Calculated properties

According to DFT-HSE06, the (11-20) surface plane of Cr2NbMoN4 (P3m1) (film thickness 7.0 Å) has an electronic density of states near the Fermi level (within about 0.2 eV) of 0.312 states/eV per atom.